Simulation summary

Formula & Space group & Functional & Result \\
\hline
RbAgZrBr6 & P-31c & r2SCAN+rVV10 & dNN(Zr–Br) 2.64 Å; dNN(Ag–Br) 2.86 Å; dNN(Rb–Br) 3.35 Å \\
Ca3Pt8As & R3m & r2SCAN meta-GGA & dNN(Pt–As) 2.45 Å; nearest-neighbour spacing d(Pt–Pt) 2.63 Å; dNN(Ca–Pt) 2.99 Å \\
Ti3Ir5 & Cmmm & r2SCAN meta-GGA & dNN(Ti–Ir) 2.56 Å \\
CaPd2Sn & Pmmn & r2SCAN meta-GGA & dNN(Pd–Sn) 2.71 Å; dNN(Ca–Pd) 2.95 Å \\